O vacancy near the interface of SiO2 on the ±c polar faces of 4H-SiC, 5.3 Å from the C-face 4H-SiC (000-1) interface (interface 2) into the amorphous SiO2, bonded to 2 Si by DFT (r2SCAN) (remark: one site in one model; one charge is only metastable; the same calculation in HSE06 missed its lab check) → Fermi level above the 4H-SiC VBM at which charge states +1 and 0 have equal formation energy -0.57 eV
near-interface O vacancy in Al2O3/4H-SiC(0001), 4.3 Å from the C-face 4H-SiC (000-1) interface (interface 2) into the amorphous Al2O3, bonded to 3 Al by TASK (remark: one site in one model; a metastable level in HSE06; not converged with the cell's size; a lower structure may be missing; the same calculation in HSE06 missed its lab check) → Fermi level above the 4H-SiC VBM at which charge states +2 and +1 have equal formation energy 1.15 eV